Calculated properties

With MACE-MPA-0 (machine-learned potential), we obtain for KBaTa2O6 [Fm-3m] (remark: without LO-TO splitting) a highest optical phonon frequency at Γ of 698 1/cm.
With MACE-MPA-0 (machine-learned potential), we obtain for tetragonal LiPt$_{4}$Sc$_{5}$ [P4/mmm] (remark: without LO-TO splitting) a highest optical phonon frequency at Γ of 325 1/cm.